{"compound": "CaLiAl", "space_group": "#189", "method": "DFT-HSE06", "calculated band-gap energy [eV]": 0.0}
{"compound": "D022 VPd3", "space_group": "#139", "system": "+1% biaxial strain in the (001) plane", "method": "optB88-vdW", "calculated band-gap energy [eV]": 0.0}
{"compound": "BeO", "space_group": "P63/m", "system": "at 1.5 GPa", "method": "DFT-r2SCAN", "calculated band-gap energy [eV]": 7.1, "lab value": "BeO (P63mc) at ambient pressure: band gap 10.5 eV (300 K, average over anisotropy)"}
{"compound": "CuAu-ordered In0.5Ga0.5Sb", "method": "PBE0-1/3", "calculated band-gap energy [eV]": 1.3, "lab value": "In0.5Ga0.5Sb (alloy, F-43m): band gap 0.43 eV"}
{"compound": "HfGeO4", "space_group": "Pmn21", "system": "on the lattice of HfZrO4", "method": "DFT-HSE06", "calculated band-gap energy [eV]": 2.7}
{"compound": "antiperovskite Sc3InN", "space_group": "#221", "system": "-3.6% uniaxial strain along [110]", "method": "DFT-HSE06", "calculated band-gap energy [eV]": 0.0}
{"compound": "WCu4Al3", "space_group": "#139", "method": "DFT-PBEsol", "calculated band-gap energy [eV]": 0.0}
{"compound": "ordered In0.75Ga0.25Se", "space_group": "#160", "system": "-1.6% uniaxial strain along [11-20]", "method": "DFT (LDA)", "calculated band-gap energy [eV]": 0.3}
{"compound": "LaMnSbO6", "space_group": "#149", "method": "B3PW91", "calculated band-gap energy [eV]": 4.3}
{"compound": "HfSnS2Se2", "space_group": "#44", "method": "PBE0", "calculated band-gap energy [eV]": 1.3}
{"compound": "ZrTiP2O", "space_group": "#12", "method": "DFT-HSE06", "calculated band-gap energy [eV]": 0.0}
{"compound": "TiTe2S", "space_group": "#11", "method": "HISS", "calculated band-gap energy [eV]": 0.0}